Simulation summary

| Compound | Symmetry | Case | Method | Remark | Result |
|---|---|---|---|---|---|
| SmMn2Sn2 | I4/mmm | - | PBEsol+U | not the ground state | near-Fermi-level density of states (DOS, window half-width ≈ 0.2 eV) 1.020 states/eV per atom; DOS spin polarization near EF -13.87 %; maximum site-projected spin moment 5.664 Bohr magnetons |
| Ta7Ni | I4/mmm | on the lattice of V7Ni | r2SCAN | - | near-Fermi-level density of states (DOS, window half-width ≈ 0.2 eV) 0.556 states/eV per atom |
| In7Te | Fm-3m | uniaxially strained by -0.8% along [111] | r²SCAN+SOC | doubtful: the k-mesh, or the interpolation on it, may be too coarse | near-Fermi-level density of states (DOS, window half-width ≈ 0.2 eV) 0.357 states/eV per atom |
| WP2 | Cmc21 | - | PBEsol | - | near-Fermi-level density of states (DOS, window half-width ≈ 0.2 eV) 0.182 states/eV per atom |
| Nb2Ni | P4/nmm | on the lattice of Nb2Pd | optPBE-vdW | - | near-Fermi-level density of states (DOS, window half-width ≈ 0.2 eV) 1.075 states/eV per atom |
| mercury selenide | I4/mmm | - | r2SCAN | doubtful: it relaxed to a cell whose proportions differ from the given one's by over 8% | near-Fermi-level density of states (DOS, window half-width ≈ 0.2 eV) 0.422 states/eV per atom; Fermi-surface average of vF 5.921 10⁵ m/s |
| Mn4CoAl5 | P4/mmm | +0.5% biaxial strain in the (001) plane | WC | - | near-Fermi-level density of states (DOS, window half-width ≈ 0.2 eV) 0.484 states/eV per atom; DOS spin polarization near EF -30.61 %; maximum site-projected spin moment 2.402 Bohr magnetons |
| MgAu4Ca5 | P4/mmm | - | MS-B86bl | - | near-Fermi-level density of states (DOS, window half-width ≈ 0.2 eV) 0.652 states/eV per atom |
| Ge3SiC2 | Cm | pressurized to 5 GPa | r²SCAN-L | - | near-Fermi-level density of states (DOS, window half-width ≈ 0.2 eV) 0.060 states/eV per atom |
| Ni2Cu2LiLa | P-3m1 | biaxially strained by +2% in the (10-10) plane | TPSS | - | near-Fermi-level density of states (DOS, window half-width ≈ 0.2 eV) 0.545 states/eV per atom |
| Ga5FeLu | P4/mmm | - | PBEsol+SOC | - | near-Fermi-level density of states (DOS, window half-width ≈ 0.2 eV) 0.425 states/eV per atom |
| ScAgAlSn | Pmmm | - | LDA | - | near-Fermi-level density of states (DOS, window half-width ≈ 0.2 eV) 0.325 states/eV per atom; Fermi-surface average of vF 7.316 10⁵ m/s; modulus of rigidity (Hill average) 49.17 GPa; Hill-averaged Young's modulus 126.1 GPa; ν_VRH 0.283; polycrystalline longitudinal elastic wave velocity vl 4.902 km/s |
| Pt2Co3 | P-3m1 | biaxially strained by -1.5% in the (0001) plane | SOGGA11 | - | near-Fermi-level density of states (DOS, window half-width ≈ 0.2 eV) 1.013 states/eV per atom; DOS spin polarization near EF -39.11 %; maximum site-projected spin moment 1.845 Bohr magnetons; total energy per atom referenced to zero strain 9.818 meV atom⁻¹; mean biaxial stress (tension positive) -7.887 GPa |
| Ir2Ru3Si5 | C2/m | - | PBEsol | - | near-Fermi-level density of states (DOS, window half-width ≈ 0.2 eV) 0.201 states/eV per atom |
| Sc2FeAl4Sn2 | I4/mmm | - | HSEsol | - | near-Fermi-level density of states (DOS, window half-width ≈ 0.2 eV) 0.236 states/eV per atom; modulus of rigidity (Hill average) 49.08 GPa; Hill-averaged Young's modulus 125.9 GPa; elastic stiffness coefficient c11 194.1 GPa; elastic stiffness coefficient c12 47.80 GPa; elastic stiffness coefficient c13 48.43 GPa |
| PdY8 | P-62m | biaxially strained by -2.4% in the (0001) plane | HSE06 | - | near-Fermi-level density of states (DOS, window half-width ≈ 0.2 eV) 0.845 states/eV per atom |
| Ti3Al2Cu | P-3m1 | - | PBEsol | - | near-Fermi-level density of states (DOS, window half-width ≈ 0.2 eV) 0.867 states/eV per atom |
| Mo6NiTa2 | C2/m | - | PBEsol | - | near-Fermi-level density of states (DOS, window half-width ≈ 0.2 eV) 0.935 states/eV per atom |
| NiPdBa2Sb2 | P-6m2 | biaxially strained by +2.4% in the (0001) plane | v2-sregTM | - | near-Fermi-level density of states (DOS, window half-width ≈ 0.2 eV) 0.807 states/eV per atom; DOS spin polarization near EF -32.26 %; maximum site-projected spin moment 0.354 Bohr magnetons |
| Sn2Mn2U | I4/mmm | - | PBEsol | not the ground state; doubtful: the average over energy may be far from the value at the Fermi level itself, and can even change the other way | near-Fermi-level density of states (DOS, window half-width ≈ 0.2 eV) 1.828 states/eV per atom |
| Sc2InB2N5 | R3m | at 1.5 GPa | PBEsol | - | near-Fermi-level density of states (DOS, window half-width ≈ 0.2 eV) 0.416 states/eV per atom |
| La2Ir3CuTl4 | P-4m2 | - | r2SCAN | - | near-Fermi-level density of states (DOS, window half-width ≈ 0.2 eV) 0.422 states/eV per atom |
| Co3Ir4 | I4/mmm | - | r2SCAN | - | near-Fermi-level density of states (DOS, window half-width ≈ 0.2 eV) 1.043 states/eV per atom; DOS spin polarization near EF -19.28 %; maximum site-projected spin moment 1.911 Bohr magnetons |
| Pt2MnMgN | P4/mmm | - | LDA+SOC | not the ground state | near-Fermi-level density of states (DOS, window half-width ≈ 0.2 eV) 0.699 states/eV per atom; maximum site-projected spin moment 2.097 Bohr magnetons; highest atom-resolved orbital moment mL in absolute value 0.047 Bohr magnetons |
| RuIrMnTi | P42/mmc | - | HSE03 | - | near-Fermi-level density of states (DOS, window half-width ≈ 0.2 eV) 0.421 states/eV per atom; DOS spin polarization near EF 75.10 %; maximum site-projected spin moment 4.073 Bohr magnetons |
| Sc2TeS | R3m | +2% biaxial strain in (10-10), no Poisson relaxation | LDA | doubtful: the k-mesh, or the interpolation on it, may be too coarse | near-Fermi-level density of states (DOS, window half-width ≈ 0.2 eV) 0.268 states/eV per atom; Fermi-surface average of vF 2.594 10⁵ m/s |
| Al5Ir2Nb | I4/mmm | in the unit cell of NbNi2Al5 | r2SCAN | - | near-Fermi-level density of states (DOS, window half-width ≈ 0.2 eV) 0.095 states/eV per atom; modulus of rigidity (Hill average) 138.0 GPa; Hill-averaged Young's modulus 345.6 GPa; elastic stiffness coefficient c11 409.7 GPa; elastic stiffness coefficient c12 155.4 GPa; elastic stiffness coefficient c13 158.8 GPa |
| FeTi2 | I4/mmm | +1.5% biaxial strain in (110), no Poisson relaxation | optB88-vdW | - | near-Fermi-level density of states (DOS, window half-width ≈ 0.2 eV) 1.223 states/eV per atom; Fermi-surface average of vF 2.392 10⁵ m/s |
| CuPtCo5 | I4mm | sheared by +0.75% between the [110] and [001] axes | r2SCAN | - | near-Fermi-level density of states (DOS, window half-width ≈ 0.2 eV) 0.673 states/eV per atom; DOS spin polarization near EF -58.14 %; maximum site-projected spin moment 2.059 Bohr magnetons; total energy per atom referenced to zero strain 0.278 meV atom⁻¹; shearing stress (τ) 1.011 GPa |
| Ta2HfSi2 | P4/mbm | - | WC | - | near-Fermi-level density of states (DOS, window half-width ≈ 0.2 eV) 0.218 states/eV per atom |
| IrLa4SeS2 | P2/m | uniaxially strained by +2.4% along [001] | mTASK | - | near-Fermi-level density of states (DOS, window half-width ≈ 0.2 eV) 0.487 states/eV per atom |
| ZnZrPd2 | P63/mmc | - | HSE06 | - | near-Fermi-level density of states (DOS, window half-width ≈ 0.2 eV) 0.481 states/eV per atom |